Simulation summary

PBE0 run on copper iodide CuI (P4/nmm, #129), uniaxially strained by +1% along [110] finished: theoretical band gap = 3.46 eV [experiment: unstrained CuI (F-43m): band gap 3.0 eV]
DFT (r2SCAN) run on barium strontium hafnium oxide BaSrHf2O6 (P4/mmm, #123), uniaxially strained by +1% along [010] finished: theoretical band gap = 4.20 eV